When Ag2SrSnCl6 (R3) is calculated with PBE0, the theoretical band gap E$_g$ is 5.02 eV.
When ZnCuAuZr (F$\bar{4}$3m) is calculated with WC, the theoretical band gap E$_g$ is 0.00 eV.
Experiment gives unstrained Sb2Se3 (orthorhombic, Pnma) a band gap of 1.2 eV. We ran RS-DDH on antimonselite (Sb$_2$Se$_3$) ((100)-plane biaxial strain: -2%) and found that its theoretical band gap E$_g$ is 1.18 eV.
We ran HSE12s on AlCuMg (I4mm) and found that its theoretical band gap E$_g$ is 0.00 eV.
When Sc$_2$CaO$_4$ (Fd$\bar{3}$m) is calculated with r2SCAN+D3(BJ), the theoretical band gap E$_g$ is 4.32 eV.
We ran PBEsol on IrMnTaTi (F$\bar{4}$3m) and found that its theoretical band gap E$_g$ is 0.00 eV.
We ran HISS on CaZnAs (C2/m) and found that its theoretical band gap E$_g$ is 0.97 eV.
We ran HSE06 on InNbTi (I4mm) and found that its theoretical band gap E$_g$ is 0.00 eV.